Calculated properties

potassium auride in Fm$\bar{3}$m, No. 225 by rev-vdW-DF2 → average volume per atom 37.1 Å^3/atom
LuPtGa in Pnma, No. 62 by r²SCAN → average volume per atom 18.5 Å^3/atom
Na$_{2}$CuTaSe$_{4}$ in P$\bar{4}$2m, No. 111 by r²SCAN → magnetization M 0.00 μB/atom
RbLi2ScF6 in R-3c by r²SCAN → mass per unit volume 2.79 g cm⁻³, E$_{hull}$ (compound itself excluded from the hull) 40 meV atom⁻¹, energy of cohesion 4.89 eV/atom
NiCr(CN$_{2}$)$_{2}$ in Pnnm, No. 58 by r2SCAN+rVV10 → spin polarisation of the current along its most favourable direction 0.0 %, largest altermagnetic splitting between spin-up and spin-down bands 0.00 eV, average altermagnetic spin splitting 0.000 eV, energy of the lowest non-altermagnetic order relative to the lowest altermagnetic order -39.6 meV per magnetic atom
Cd(OH)Cl·4H$_{2}$O in P1, No. 1, compare: mixture by RPBE → RPBE equilibrium volume 13.45 Å^3/atom, RPBE enthalpy of formation ΔH$_{f}$ at 0 K -0.937 eV/atom
aluminum orthoborate in C2/c, No. 15 by r²SCAN → ΔE$_{f}$ -2.91 eV/atom
Si15H4 in F-43m by GGA-PBE → mass per unit volume 2.07 g cm⁻³, E$_{hull}$ (compound itself excluded from the hull) 64 meV atom⁻¹, energy of cohesion 4.01 eV/atom
Ba5Mn2O9 in Imm2 by PBE+U → average volume per atom 16.5 Å^3/atom
LaPO4 in P6222 by PBEsol, quasi-harmonic to first order → orientationally averaged linear TEC α at room temperature (GGA-PBEsol) 4.1 ppm/°C, DFT-PBEsol average linear TEC in the range 300–1000 K 5.1 ppm/°C, average Grüneisen parameter at room temperature (PBEsol) 0.65, PBEsol linear CTE along a at room temperature 1.3 ppm/°C, PBEsol linear thermal expansion coefficient along the b axis at room temperature 1.3 ppm/°C, PBEsol thermal expansion coefficient of lattice parameter c at room temperature 9.7 ppm/°C; vs measured: LaPO4 (monazite, P21/c): linear thermal expansion coefficient = 10.5 10⁻⁶/K, linear thermal expansion coefficient = 10 10⁻⁶/K (dilatometry)
Ba$_{3}$HfTi$_{2}$O$_{9}$ in P6$_{3}$/mmc, No. 194 by r²SCAN → ΔE$_{f}$ -3.48 eV/atom
Co2NiPdN in P4/mmm by GGA-PBE → average volume per atom 11.0 Å^3/atom